Q: What does r2SCAN+SOC give for neutral interstitial Cu in hexagonal Sr-Mg-Cu compound SrMgCu2 in P63/mmc (32-atom supercell)?
A: The average DOS within approximately ±0.4 eV of the Fermi level is 0.447 states/eV per atom.

Q: What does r²SCAN give for Mg at the Ba position (next to 8 Ba, 4 Ca and 2 Sr) in tetragonal ordered Ba0.5Sr0.25Ca0.25 in P4mm (substitution level 1/16)?
A: The average DOS within approximately ±0.4 eV of the Fermi level is 1.339 states/eV per atom.

Task: estimate the HISS result for hexagonal Ba-Ni-Ga compound BaNi4Ga6 in P-6m2.
Answer: average DOS within approximately ±0.4 eV of the Fermi level 0.279 states/eV per atom

Q: What does HSEsol give for Al at the Sn position (site 2 of 3) in hexagonal Ca-Nb-Sn compound CaNb6Sn6 in P6/mmm (substitution level 1/18)?
A: The average DOS within approximately ±0.4 eV of the Fermi level is 0.388 states/eV per atom.

Task: estimate the r2SCAN+D3(BJ) result for a neutral missing Se atom in rhombohedral MoTaS3Se in R3m (24-atom supercell) (remark: doubtful: the cells may differ in a second way, such as a distortion that only some of them made, so their differences needn't come from the stated change).
Answer: average DOS within approximately ±0.4 eV of the Fermi level 0.428 states/eV per atom

Q: What does MS-PBEl give for cubic RuTiSrBaO6 in F-43m?
A: The average DOS within approximately ±0.4 eV of the Fermi level is 0.233 states/eV per atom, the spin polarization near the Fermi level is -88.88 % and the highest spin moment of any atom is 1.390 μB.

Q: What does MS-B86bl give for tetragonal Sr-Cu-Ga-Sn compound Sr2Cu4GaSn3 in P-4m2?
A: The average DOS within approximately ±0.4 eV of the Fermi level is 0.418 states/eV per atom.

Task: estimate the BEEF-vdW result for a neutral missing Co atom (site 1 of 2) in tetragonal Ru-Co-Cu-Al compound RuCo2CuAl4 in P4/mmm (32-atom supercell).
Answer: average DOS within approximately ±0.4 eV of the Fermi level 0.369 states/eV per atom

Task: estimate the MS1 result for Sn at the Ga position in D03 GaFe3 (Sn doping level: 25%).
Answer: average DOS within approximately ±0.4 eV of the Fermi level 0.781 states/eV per atom, spin polarization near the Fermi level -50.88 %, net μ_spin per cell 29.47 μB and highest spin moment of any atom 2.567 μB

Q: What does HSE12s give for Ni at the Rh position (next to 4 Rh, 8 Ti and 2 V) in monoclinic Ti-V-Rh compound Ti6VRh5 in C2/m (substitution level 1/15)?
A: The average DOS within approximately ±0.4 eV of the Fermi level is 0.504 states/eV per atom.

Task: estimate the HISS result for orthorhombic Co3Ga2Ge (cobalt gallium germanide) in Cmmm.
Answer: average DOS within approximately ±0.4 eV of the Fermi level 0.265 states/eV per atom, spin polarization near the Fermi level -23.21 % and highest spin moment of any atom 1.141 μB

Q: What does r2SCAN+SOC give for a neutral missing Ti atom (site 2 of 2) in trigonal TiWN2 (titanium tungsten nitride) in P3m1 (32-atom supercell)?
A: The average DOS within approximately ±0.4 eV of the Fermi level is 0.480 states/eV per atom.

Task: estimate the r2SCAN+rVV10 result for cubic Mg-Sc-Pt-Cu compound MgScPtCu in F-43m.
Answer: average DOS within approximately ±0.4 eV of the Fermi level 0.530 states/eV per atom

Q: What does rVV10 give for Al substituting for Ti in ZrTiSe4 in P2/m (1 in 4)?
A: The average DOS within approximately ±0.4 eV of the Fermi level is 0.247 states/eV per atom.

Task: estimate the GGA-PBEsol result for Zr at the Hf position in monoclinic Hf-Mn-Ga compound HfMn2Ga5 in C2/m (substitution level 1/4) (remark: doubtful: it relaxed to a cell whose proportions differ from the given one's by over 8%).
Answer: average DOS within approximately ±0.4 eV of the Fermi level 0.417 states/eV per atom, spin polarization near the Fermi level -11.76 %, net μ_spin per cell 18.21 μB and highest spin moment of any atom 2.325 μB

Q: What does r2SCAN+SOC give for trigonal Cu3Sc3SiGe2 in P31m?
A: The average DOS within approximately ±0.4 eV of the Fermi level is 0.200 states/eV per atom.

Q: What does r2SCAN+SOC give for Pd substituting for Au in Ca2AuAg in Fm-3m (1 in 8)?
A: The average DOS within approximately ±0.4 eV of the Fermi level is 0.562 states/eV per atom.

Q: What does rVV10 give for rhombohedral V3CrSe8 (vanadium chromium selenide) in R-3m?
A: The average DOS within approximately ±0.4 eV of the Fermi level is 0.638 states/eV per atom, the spin polarization near the Fermi level is -17.74 %, the G_Hill is 19.01 GPa, the aggregate Young's modulus Y (VRH) is 48.19 GPa, the C11 is 95.12 GPa and the C12 is 11.68 GPa.

Q: What does GGA-PBEsol give for Cr at the Mo position (site 1 of 2) in trigonal ZrV3Mo2N6 (zirconium vanadium molybdenum nitride) in P3m1 (Cr doping level: 16.7%)?
A: The average DOS within approximately ±0.4 eV of the Fermi level is 0.511 states/eV per atom.

Task: estimate the HSE result for orthorhombic VGa2O4 (vanadium gallium oxide) in Imma.
Answer: average DOS within approximately ±0.4 eV of the Fermi level 0.055 states/eV per atom and highest spin moment of any atom 2.322 μB

Task: estimate the r²SCAN result for tetragonal La2NiAu3Ge4 (lanthanum nickel gold germanide) in P-4m2.
Answer: average DOS within approximately ±0.4 eV of the Fermi level 0.453 states/eV per atom

Task: estimate the LDA result for tetragonal ordered Sr0.25Ca0.75Mg in P4/mmm.
Answer: average DOS within approximately ±0.4 eV of the Fermi level 0.875 states/eV per atom

Q: What does r²SCAN give for Au at the Cu position in tetragonal Ir-Cu compound Ir4Cu in I4/m (substitution level 1/8)?
A: The average DOS within approximately ±0.4 eV of the Fermi level is 0.893 states/eV per atom.

Q: What does GGA-PBEsol give for Sb at the Pb position in trigonal Ba3ScPb2O9 (barium scandium lead oxide) in P-3m1 (substitution level 1/4)?
A: The average DOS within approximately ±0.4 eV of the Fermi level is 0.555 states/eV per atom.

Q: What does GGA-PBEsol give for Tl substituting for In in MgIn2Bi in P4/mmm (1 in 16)?
A: The average DOS within approximately ±0.4 eV of the Fermi level is 0.426 states/eV per atom.

Q: What does r²SCAN give for neutral Ca on the Sr site (site 3 of 5) in tetragonal Sr-Ca-Mg compound Sr14CaMg in P4/mmm (32-atom supercell)?
A: The average DOS within approximately ±0.4 eV of the Fermi level is 1.197 states/eV per atom.

Q: What does LDA give for Sn at the In position (5-fold site) in orthorhombic In3GeO6 in Cmc21 (substitution level 1/12)?
A: The average DOS within approximately ±0.4 eV of the Fermi level is 0.093 states/eV per atom.

Task: estimate the OFR2 result for a neutral Pt-on-Zn antisite (8-fold site) in Mg5PtZn4 in P4/mmm (40-atom cell).
Answer: average DOS within approximately ±0.4 eV of the Fermi level 0.306 states/eV per atom

Q: What does rVV10 give for neutral O at an interstitial site in trigonal HfZrTaS6 (hafnium zirconium tantalum sulfide) in P312 (27-atom supercell)?
A: The average DOS within approximately ±0.4 eV of the Fermi level is 0.331 states/eV per atom.

Q: What does optB88-vdW give for Ga at the Al position in cubic Sc3AlO (scandium aluminum oxide) in Pm-3m (substitution level 1/8)?
A: The average DOS within approximately ±0.4 eV of the Fermi level is 0.669 states/eV per atom.

Task: estimate the GGA-PBEsol result for In at the Sn position (6-fold site) in rhombohedral Ca-Sn compound CaSn2 in R-3m (substitution level 1/16).
Answer: average DOS within approximately ±0.4 eV of the Fermi level 0.153 states/eV per atom

Task: estimate the HSE result for a neutral As vacancy in InAuAs2 in C2/m (36-atom cell).
Answer: average DOS within approximately ±0.4 eV of the Fermi level 0.246 states/eV per atom